First-principles data

1. monoclinic Mg5O6Zn (C2/m), window: 150 250: r²SCAN wavenumber of the most intense infrared band in the 150–250 cm⁻¹ region 192 1/cm, integrated intensity of the strongest infrared band in the 150–250 cm⁻¹ region 97 km/mol per formula unit, integrated infrared intensity per unit volume over the 150–250 cm⁻¹ region 2.37 km/mol per Å³, fraction of the full-spectrum IR intensity in the strongest line between 150 and 250 cm⁻¹ 1 %, maximum zone-center phonon frequency without the nonanalytic correction 575 1/cm